NiTi (space group P21/m, #11), -4.5% (010) biaxial strain by PBEsol → density of states within about 0.2 eV of the Fermi energy 0.879 states/eV per atom, average Fermi velocity 1.877 10⁵ m/s, ΔE vs. the undeformed cell 37.23 meV per atom, half-trace of the in-plane stress tensor (compression negative) -10.27 GPa
ordered Zr0.8Ti0.2N (space group C2/m, #12), +1.5% (001) biaxial strain by PBEsol → density of states within about 0.2 eV of the Fermi energy 0.386 states/eV per atom